Task: estimate the r²SCAN result for VTl2CS (P-6m2, #187).
Answer: D(E) averaged from about 0.2 eV below to about 0.2 eV above EF 0.169 states/eV per atom, spin polarization P close to the Fermi level 43.71 % and maximum local spin moment 1.044 μ_B

Q: What does PW91 give for InTiZrN (P-6m2, #187) (biaxially strained by -1.5% in the (0001) plane)?
A: The D(E) averaged from about 0.2 eV below to about 0.2 eV above EF is 0.470 states/eV per atom.